DFT results

yttrium-doped HfO$_{2}$ in the polar Pca2_1 phase, Y on 6.25% of cation sites with compensating V_O on 1.56% of O sites, uniform switching through the tetragonal structure, (001) film, ε$_{biax}$ = -2%, one quasirandom Hf$_{30}$Y$_{2}$O$_{63}$ cell | LDA (remark: not checked against measurements) | energy barrier to polarisation reversal, ΔE$_{b}$: 54.5 meV per formula unit | energy offset of the reversed-polarization state from the starting state, without dopant migration: 19.0 meV per formula unit | half the switched polarization along c: 56.2 μC/cm2
scandium-doped HfO$_{2}$ in the polar Pca2_1 phase, Sc on 6.25% of cation sites with compensating V_O on 1.56% of O sites, (001) film, +1% biaxial strain, one Hf$_{30}$Sc$_{2}$O$_{63}$ SQS, lowest-barrier unconstrained switching path found, 32 f.u. | r2SCAN (remark: not checked against measurements; the path passes a structure below both polar states) | energy barrier to polarisation reversal, ΔE$_{b}$: 34.1 meV per formula unit
calcium-doped HfO$_{2}$ in the polar Pca2_1 phase, Ca on 6.25% of cation sites with compensating V_O on 3.12% of O sites, uniform switching through the tetragonal structure, (111) film, ε$_{biax}$ = +2%, one quasirandom Hf$_{30}$Ca$_{2}$O$_{62}$ cell | HSE06 on r2SCAN+rVV10 geometries (remark: not checked against measurements; the tetragonal structure is distorted) | energy barrier to polarisation reversal, ΔE$_{b}$: 38.0 meV per formula unit
N-substituted o-Hf$_{0.5}$Zr$_{0.5}$O$_{2}$ (Pca2₁, polar) with N on 3.12% of anion sites and compensating vacancies on 1.56% of O sites, (111) film, -2% biaxial strain, one Hf$_{16}$Zr$_{16}$O$_{61}$N$_{2}$ SQS, lowest-barrier unconstrained switching path found, 32 f.u. | PBEsol (remark: not checked against measurements) | energy barrier to polarisation reversal, ΔE$_{b}$: 32.3 meV per formula unit
polar orthorhombic (Pca21) ZrO2 with Mg on 3.12% of the cation sites and Mo on 3.12% of the cation sites, stress-free, one quasi-random Zr30MgMoO64 cell, uniform polarization reversal with the polar and spacer layers swapping roles | HSE06 on r2SCAN+rVV10 geometries (remark: not checked against measurements; the band's highest image may be no saddle; may be too low, as this method's own top may lie elsewhere; another path to the same state is lower) | energy barrier to polarisation reversal, ΔE$_{b}$: 19.8 meV per formula unit
wurtzite AlN with As on 8.33% of the anion sites, stress-free, Al48N44As4 cell, uniform polarization reversal through the layered hexagonal structure | r2SCAN+rVV10 (remark: not checked against measurements) | energy barrier to polarisation reversal, ΔE$_{b}$: 363.4 meV per formula unit | energy offset of the reversed-polarization state from the starting state, without dopant migration: 0.0 meV per formula unit | half the switched polarization along c: 125.5 μC/cm2
zinc-doped Hf$_{0.5}$Zr$_{0.5}$O$_{2}$ in the polar Pca2_1 phase, Zn on 3.12% of cation sites with compensating V_O on 1.56% of O sites, biaxially strained (+2%) (001) film, single Zr$_{16}$Hf$_{15}$ZnO$_{63}$ SQS, coherent polarization reversal, O-crossing path through Pbcm (cation planes traversed) | HSE06 on r2SCAN+rVV10 geometries (remark: not checked against measurements) | energy barrier to polarisation reversal, ΔE$_{b}$: 185.0 meV per formula unit
polar orthorhombic (Pca21) Hf0.25Zr0.75O2 with Ca on 6.25% of the cation sites and compensating vacancies on 3.12% of the O sites, stress-free, one quasi-random Zr23Hf7Ca2O62 cell, lowest unconstrained path found for polarization reversal in 32 formula units | r2SCAN+rVV10 (remark: not checked against measurements) | energy barrier to polarisation reversal, ΔE$_{b}$: 26.7 meV per formula unit